MnFe2Ni5 [Cmmm]; PET-OMat-S (machine-learned potential); K0 160 GPa